First-principles data

At the DFT (r2SCAN) level, Bi on Zr's site in Pb2ZrTiO6 [R3m] (remark: this charge state isn't settled) shows a bismuth Bader net charge at a total defect charge of +1 of 2.65 e and a bismuth Bader net charge at a total defect charge of -1 of 2.00 e.